First-principles data

Compound & Space group & System & Method & Remark & Ionization energy [eV] \\
\hline
CsCo3O6(0001) slab & P63/mcm & - & r2SCAN meta-GGA & - & 2.64 \\
RhSF & P42/mmc & (001) surface & r2SCAN meta-GGA & - & 4.86 \\
CaFe2Sb2(PO4)6(0001) slab & R-3 & - & r²SCAN+U & - & 8.29 \\
NaAlSe2(100) slab & Pna21 & - & r2SCAN meta-GGA & - & 5.59 \\
La2ZrO5(101) slab & Pnma & - & r2SCAN meta-GGA & - & 5.21 \\
orthorhombic SmAlO3(112) slab & - & - & r2SCAN meta-GGA & 4f levels left out & 6.68 \\
Cu2B2O5 & P-1 & (10-2) surface & r2SCAN meta-GGA & - & 5.81 \\
Bi2ZrO5(011) slab & Pnma & - & r2SCAN meta-GGA & - & 5.48 \\